DFT results

CoO8Sr4Ti in Cmmm, No. 65, As_O (next to 1 Co), 1 of 16 replaced / SOGGA (remark: doubtful: it includes the strain energy of another functional's geometry) / substitution energy: 5.95 eV
monoclinic digallium triselenide, I_Se (site 2 of 3), 1 of 30 replaced / r²SCAN+D3(BJ)+SOC (remark: doubtful: it includes the strain energy of another functional's geometry) / substitution energy: 1.82 eV
ZnSiO3 in Ibam, Ni substituting for Si, 1 in 8 / r²SCAN (remark: doubtful: it includes the strain energy of another functional's geometry) / substitution energy: 8.85 eV
kesterite Cu2ZnGeS4 in I-4, Pb substituting for Cu (site 1 of 2), 1 in 8 / WC (remark: doubtful: it includes the strain energy of another functional's geometry) / substitution energy: 2.12 eV
MgPtSc in P31m, No. 157, Pd_Pt (next to 6 Mg and 3 Sc), 1 of 18 replaced / LDA (remark: doubtful: it includes the strain energy of another functional's geometry) / substitution energy: 0.68 eV
Cr2P2Sr in I4/mmm, No. 139, La_Sr, 1 of 5 replaced / r²SCAN / substitution energy: -0.72 eV
MgRh2 in Fd-3m, No. 227, Ir_Rh, 1 of 16 replaced / HSE06 / substitution energy: 0.19 eV
EuPt2Si2 in C2/m, No. 12, Sb_Si, 1 of 12 replaced / PET-OMat-S (machine-learned potential) / substitution energy: 0.79 eV
In3Pt2 in P-3m1, No. 164, As_Pt, 1 of 12 replaced / LDA (remark: doubtful: it includes the strain energy of another functional's geometry) / substitution energy: 2.09 eV
La2MgMnO6 in R-3, No. 148, Cu_Mg, 1 of 4 replaced / LDA (remark: doubtful: it includes the strain energy of another functional's geometry) / substitution energy: 4.55 eV
K2NiF4-type C2S, Pt_Ca, 1 of 10 replaced / PBEsol / substitution energy: 8.93 eV
Cd3Hg2S7Zn2 in Cm, No. 8, Bi_Hg (site 1 of 2), 1 of 6 replaced / r²SCAN / substitution energy: 1.16 eV
Al2C2HfZr3 in P3m1, No. 156, N_C (next to 6 Zr), 1 of 8 replaced / SevenNet-l3i5 (machine-learned potential) / substitution energy: -1.80 eV
nickel trialuminide (NiAl3) in Pnma, No. 62, Cd_Al (3-fold site), 1 of 24 replaced / PET-MAD-S 1.6 (machine-learned potential) / substitution energy: 0.95 eV
Cd3Hg2Se4Te in P1, Ag substituting for Hg (next to 2 Se and 2 Te), 1 in 6 / r²SCAN+D3(BJ) / substitution energy: 0.75 eV
Cu3O5Sr2 in Cmmm, No. 65, Ag_Sr, 1 of 8 replaced / r²SCAN / substitution energy: 6.34 eV
GaNTi2 MAX phase, Mo_Ti, 1 of 16 replaced / rev-vdW-DF2 (remark: doubtful: it includes the strain energy of another functional's geometry) / substitution energy: 1.85 eV
AlCuSeTe in Cc, No. 9, P_Te, 1 of 10 replaced / r²SCAN / substitution energy: 0.55 eV
MoS4Zr in P-3m1, No. 164, Br_S (site 4 of 4), 1 of 32 replaced / BEEF-vdW / substitution energy: 0.81 eV
Fe5Al8 in I-43m, Sn substituting for Fe (12-fold site), 1 in 10 / r²SCAN+rVV10 (remark: doubtful: it includes the strain energy of another functional's geometry) / substitution energy: 2.50 eV
Al2As5Ga4P in R3, No. 146, Bi_As (site 2 of 3), 1 of 20 replaced / r²SCAN+D4 / substitution energy: 1.42 eV
Ga3V in I4/mmm, No. 139, Al_Ga (site 2 of 2), 1 of 27 replaced / SevenNet-l3i5 (machine-learned potential) / substitution energy: -0.44 eV
A15 IrTi3, Sc_Ti, 1 of 24 replaced / PET-OMat-S (machine-learned potential) / substitution energy: 0.66 eV
AlNi4U in F-43m, No. 216, In_Al, 1 of 4 replaced / PBEsol / substitution energy: 0.66 eV